Simulation summary

Crystal; Symmetry; Functional; Formation enthalpy [eV atom⁻¹]
B2 C2 La1; P4/mbm, #127; r2SCAN; -0.5
P4 Si2 Sr3; C2/c, #15; r²SCAN+rVV10; -1.0
In2 S3 Si1; P-1, #2; r²SCAN+rVV10; -0.6
F6 Mg1 Si1; R-3, #148; r2SCAN; -3.6